DFT results

DFT-r2SCAN gives Ni5ZnGa2 in Cmmm a surface energy of the most stable facet and termination of 1.66 J/m².
r2SCAN+rVV10 predicts that the (010) surface of K2CuCl5 in Pnma has a specific surface energy of 0.25 J/m².